DFT results

RPBE ΔSCF on r²SCAN+rVV10 geometries run on bare Mo(110), N atom (bonded to 2 C and Zr) of intact adsorbed Zr(NEtMe)4, coverage 0.65 per nm² (remark: not checked against measurements; the hole is probably overscreened in this small cell; a charge-transfer final state, so the main line may lie higher) finished: core-level N 1s binding-energy shift (relative to N bonded to 2 C and Zr in gaseous Zr(NEtMe)4, after adding the adsorbate-free surface's work function) = -0.13 eV
RPBE run on Cl solute atom at the [1-10]-axis Σ11 symmetric tilt CSL boundary on the (113) plane of fcc Ag, one solute per 0.70 nm² of boundary area (remark: only its sign in r2SCAN was checked against measurements) finished: Rice-Wang change in the work of separation per solute atom (negative if embrittling) (solute at its most stable site on either fracture surface) = -1.78 eV
GGA-PBEsol run on AlN(10-10), with one NH2 on each top Al and one H on each top N, band of the symmetric N-H stretch of weakly hydrogen-bonded NH2 bonded to Hf (one mode per cell) at the reacting site before the step N-H* + N-Hf(NH2)3* → (N)2Hf(NH2)2* + NH3 (earlier: HfCl4 binds at N-H and loses Cl as HCl, then NH3 replaces the grafted group's Cl with NH2, releasing HCl (three times)), 0.9 nm² cell (remark: not checked against measurements; another conformer than in r2SCAN+rVV10; rough, from few k-points) finished: infrared intensity (per cell, summed over both in-plane directions) = 290 km/mol
DD-RSH-CAM run on α-Si3N4, Al interstitial defect (Al_i) finished: distance from the Al atom to its nearest neighbour, N (charge -5) = 1.81 Å